We ran r2SCAN+rVV10 shifted to the HSE06 gap on BaNpS3 [Pnma, #62] and found that its refractive index at 589 nm (along a) is 2.72, its refractive index at 589 nm (along b) is 2.68 and its refractive index at 589 nm (along c) is 2.65.